* AcCr2O8Rb (#164): HSE theoretical least direct gap 4.29 eV, theoretical band gap with spin-orbit coupling 4.26 eV, theoretical least direct gap with spin-orbit coupling 4.26 eV
* F6FeMg (#2): HSE theoretical least direct gap 2.27 eV
* C6H5N2NaO6 (C2): HSE theoretical least direct gap 2.73 eV, theoretical band gap with spin-orbit coupling 2.55 eV
* CeLi2MgSe4 (#10): HSE theoretical least direct gap 1.69 eV, theoretical band gap with spin-orbit coupling 1.56 eV, theoretical least direct gap with spin-orbit coupling 1.56 eV
* As2Rb3S8Y (#4): r2SCAN+rVV10 theoretical least direct gap 1.73 eV
* C6H14ClNO5 (#4): HSE theoretical least direct gap 7.43 eV, theoretical band gap with spin-orbit coupling 7.40 eV
* RbAsO2 (Pbcm): HSE theoretical least direct gap 5.18 eV, theoretical band gap with spin-orbit coupling 5.18 eV
* CsKVCl6 (Cm): HSE theoretical least direct gap 2.20 eV